{"compound": "Cs2Au2I3Cl3", "space_group": "Fmm2, No. 42", "system": "uniaxial strain ε = -1.2% along [001]", "method": "PET-OMAD-S+D3(BJ) (machine-learned potential)", "volume [A^3/atom]": 32}